First-principles data

## MnPtS4 (space group P2/m, monoclinic), atomically thin sheet, 1 ML
rev-vdW-DF2 results
CBM depth below vacuum: 5.8 eV

## chalcostibite copper antimony disulfide (space group Pnma, orthorhombic), (010) surface plane, d_slab = 3.8 Å
PBE+D3 results
CBM depth below vacuum: 4.2 eV
observed: CuSbS2 (Pnma): electron affinity 3.43 eV (XPS)